ordered Sn₀.₄Ge₀.₆ in C2, point defect Sb_Sn (next to 2 Ge and 2 Sn), 1/12 substitution by PET-OMAD-S (machine-learned potential) → ΔE_sub 0.27 eV